Simulation summary

We ran r²SCAN+rVV10 on BiIn7K2 (P4mm) and found that its calculated density is 5.83 g/cm3, its energy relative to competing phases is 14 meV atom⁻¹, its cohesive energy of the solid is 2.52 eV/atom and its density of states at the Fermi energy is 0.36 per eV per atom.
When LaAsS4 (P2_1/m) is calculated with rev-vdW-DF2, the calculated density is 3.67 g/cm3 and the energy relative to competing phases is 120 meV atom⁻¹.
When PtHf44B90 (Cmmm) is calculated with r²SCAN, the calculated density is 11.23 g/cm3, the energy relative to competing phases is 24 meV atom⁻¹, the cohesive energy of the solid is 7.27 eV/atom and the density of states at the Fermi energy is 0.10 per eV per atom.
We ran r²SCAN on Bi2GaBa (Cmcm) and found that its calculated density is 7.43 g/cm3, its energy relative to competing phases is 115 meV atom⁻¹, its cohesive energy of the solid is 2.88 eV/atom and its density of states at the Fermi energy is 0.59 per eV per atom.
When SnRu (Pm-3m) is calculated with r²SCAN, the calculated density is 11.05 g/cm3, the energy relative to competing phases is 63 meV atom⁻¹, the cohesive energy of the solid is 4.84 eV/atom and the density of states at the Fermi energy is 0.17 per eV per atom.
We ran r²SCAN on Mn3Ta (Fm-3m) and found that its calculated density is 9.63 g/cm3, its energy relative to competing phases is 134 meV atom⁻¹, its cohesive energy of the solid is 4.34 eV/atom and its density of states at the Fermi energy is 0.79 per eV per atom.
We ran r²SCAN on Zn4Y8Ba5O21 (I4/m) and found that its calculated density is 6.13 g/cm3, its energy relative to competing phases is -6 meV atom⁻¹ and its cohesive energy of the solid is 6.01 eV/atom.
We ran r²SCAN on TaBi8Sb7O32 (P-1) and found that its calculated density is 8.39 g/cm3, its energy relative to competing phases is 1 meV atom⁻¹ and its cohesive energy of the solid is 4.40 eV/atom.